Simulation summary

We ran r²SCAN on NiPd3Zn4 (space group No. 139) and found that its NN Ni–Zn separation is 2.57 Å and its NN Pd–Zn separation is 2.57 Å.
When Rb3YAc2Te6 (space group No. 12) is calculated with r²SCAN+rVV10, the NN Y–Te separation is 3.14 Å, the NN Ac–Te separation is 3.33 Å and the NN Rb–Te separation is 3.61 Å.
When FrSbF6 (space group No. 148) is calculated with r²SCAN, the NN Sb–F separation is 1.90 Å and the NN Fr–F separation is 3.19 Å.
We ran r²SCAN on Ti2NbSnN (space group No. 63) and found that its NN Ti–N separation is 2.07 Å, its NN Nb–N separation is 2.19 Å and its NN Ti–Sn separation is 2.82 Å.
We ran r²SCAN+rVV10 on Ba3Ge2As4 (space group No. 15) and found that its NN Ge–As separation is 2.42 Å and its NN Ba–As separation is 3.27 Å.
We ran r²SCAN on Na3LiTi2Si4O14·2H2O (space group C2/c) and found that its NN H–O separation is 0.97 Å, its NN Si–O separation is 1.59 Å, its NN Ti–O separation is 1.82 Å, its NN Li–O separation is 2.00 Å and its NN Na–O separation is 2.32 Å.
We ran r²SCAN on WRu3 (space group P-6m2) and found that its minimum Ru–Ru interatomic distance is 2.65 Å and its NN W–Ru separation is 2.73 Å.
We ran r²SCAN on SrCuMgF6 (space group No. 163) and found that its NN Mg–F separation is 1.98 Å, its NN Cu–F separation is 2.02 Å and its NN Sr–F separation is 2.44 Å.
We ran r²SCAN on Y3Pt4Ga2 (space group No. 12) and found that its NN Pt–Ga separation is 2.55 Å and its NN Y–Pt separation is 2.81 Å.
When Pd12PtAu3 (space group No. 123) is calculated with r²SCAN, the minimum Pd–Pd interatomic distance is 2.76 Å, the NN Pd–Pt separation is 2.76 Å and the NN Pd–Au separation is 2.80 Å.
When Cs2AcF6 (space group P-62m) is calculated with r²SCAN, the NN Ac–F separation is 2.51 Å and the NN Cs–F separation is 2.95 Å.
We ran r²SCAN on PtAgZn2 (space group P4/mmm) and found that its NN Pt–Zn separation is 2.65 Å and its NN Ag–Zn separation is 2.81 Å.
We ran r²SCAN+rVV10 on C8H6Br2CuN2 (space group No. 12) and found that its NN C–H separation is 1.08 Å, its NN C–N separation is 1.32 Å, its NN Cu–N separation is 2.05 Å and its NN Cu–Br separation is 2.39 Å.
We ran r²SCAN on BaNi2In (space group No. 51) and found that its minimum Ni–Ni interatomic distance is 2.51 Å, its NN Ni–In separation is 2.58 Å and its NN Ba–Ni separation is 2.93 Å.
When NiFe3Sn2(PO4)6 (space group No. 146) is calculated with r²SCAN+U, the NN P–O separation is 1.49 Å, the NN Fe–O separation is 1.89 Å, the NN Ni–O separation is 1.98 Å and the NN Sn–O separation is 2.07 Å.
When Cu2Zn6Al (space group No. 12) is calculated with r²SCAN, the NN Cu–Al separation is 2.57 Å, the NN Cu–Zn separation is 2.61 Å and the minimum Zn–Zn interatomic distance is 2.61 Å.
We ran r²SCAN on Be2V2O7 (space group No. 15) and found that its NN Be–O separation is 1.60 Å and its NN V–O separation is 1.67 Å.
We ran r²SCAN+rVV10 on Rb3LaPm2S6 (space group C2/m) and found that its NN Pm–S separation is 2.85 Å, its NN La–S separation is 2.90 Å and its NN Rb–S separation is 3.31 Å.
We ran r²SCAN on La2MgCu3Ge4 (space group No. 115) and found that its NN Cu–Ge separation is 2.43 Å, its NN Mg–Ge separation is 2.62 Å and its NN La–Ge separation is 3.25 Å.
We ran r²SCAN on NaNbB4 (space group No. 191) and found that its minimum B–B interatomic distance is 1.76 Å, its NN Nb–B separation is 2.43 Å and its NN Na–B separation is 2.79 Å.
When Na3NiRh3O8 (space group No. 166) is calculated with r²SCAN+U, the NN Rh–O separation is 2.01 Å, the NN Ni–O separation is 2.04 Å and the NN Na–O separation is 2.34 Å.
When ZrAgZn11 (space group No. 12) is calculated with r²SCAN, the minimum Zn–Zn interatomic distance is 2.51 Å, the NN Ag–Zn separation is 2.58 Å and the NN Zr–Zn separation is 3.05 Å.
We ran r²SCAN+rVV10 on KTlAgCl3 (space group No. 11) and found that its NN Ag–Cl separation is 2.54 Å, its NN Tl–Cl separation is 3.04 Å and its NN K–Cl separation is 3.06 Å.
When Rh (space group No. 194) is calculated with r²SCAN, the minimum Rh–Rh interatomic distance is 2.69 Å.
When Tl3ScPu3S8 (space group No. 166) is calculated with r²SCAN+rVV10, the NN Sc–S separation is 2.62 Å, the NN Pu–S separation is 2.75 Å and the NN Tl–S separation is 3.19 Å.
When Rb2GeSe3 (space group No. 2) is calculated with r²SCAN+rVV10, the NN Ge–Se separation is 2.30 Å and the NN Rb–Se separation is 3.38 Å.
We ran r²SCAN on Mg5Ag2Ga (space group No. 55) and found that its NN Mg–Ga separation is 2.77 Å and its NN Mg–Ag separation is 2.84 Å.
We ran r²SCAN on Y2SnSi (space group Amm2) and found that its NN Sn–Si separation is 2.77 Å and its NN Y–Si separation is 2.94 Å.
When Mg2Al3VS8 (space group R-3m) is calculated with r²SCAN, the NN Mg–S separation is 2.42 Å, the NN Al–S separation is 2.43 Å and the NN V–S separation is 2.46 Å.
We ran r²SCAN on AgPdS4 (space group No. 13) and found that its minimum S–S interatomic distance is 2.05 Å, its NN Pd–S separation is 2.33 Å and its NN Ag–S separation is 2.53 Å.
When LaMgZnIn2 (space group No. 119) is calculated with r²SCAN, the minimum In–In interatomic distance is 2.78 Å, the NN Mg–In separation is 2.79 Å, the NN Zn–In separation is 2.79 Å and the NN La–In separation is 3.48 Å.
When BaSrAgGe3 (space group No. 69) is calculated with r²SCAN, the minimum Ge–Ge interatomic distance is 2.45 Å, the NN Ag–Ge separation is 2.56 Å, the NN Sr–Ge separation is 3.40 Å and the NN Ba–Ag separation is 3.50 Å.